Within r2SCAN+U, at 300 K with vibrations, TaMo2B3O12 (I4_1/amd) is found to have a finite-temperature volume V at 300 K (r²SCAN+U, vibrations included) of 8.93 Å3/atom. Within r2SCAN+U, at 300 K with vibrations, Li3CrF6 (R3) is found to have a finite-temperature volume V at 300 K (r²SCAN+U, vibrations included) of 10.03 Å3/atom. La2MnTiO6 (P21/c) was studied in r2SCAN+U, at 300 K with vibrations, where its finite-temperature volume V at 300 K (r²SCAN+U, vibrations included) equals 12.93 Å3/atom. Mn2TiO6 (P4_2/mnm) was studied in r2SCAN+U, at 300 K with vibrations, where its finite-temperature volume V at 300 K (r²SCAN+U, vibrations included) equals 9.75 Å3/atom.